DFT results

formula & case & functional & remark & vertical position of Cl above the clean surface's outermost atoms [Å] & shortest d(Cl–Si) [Å] & shortest d(Cl–Ta) [Å] & Bader charge of the chlorine atom [e] \\
\hline
subsurface Cl_i in TaSi$_2$(10$\bar{1}$2) (Si termination) & 1.0 Cl atoms/nm², most stable site 2.15 to 4.3 Å deep & rev-vdW-DF2 & metastable, as a structure with a displaced host atom lies over 1 eV lower & -4.22 & 2.18 & 2.27 & -1.06 \\